First-principles data

| Formula | Symmetry | Case | Method | Mean outward relaxation of the nearest neighbours around the defect [angstrom] | Maximum host-atom displacement [angstrom] |
|---|---|---|---|---|---|
| CsKNaP | P3̄m1 | neutral K antisite on the Na site (KNa), supercell size: 32 atoms | r²SCAN | 0.112 | 0.112 |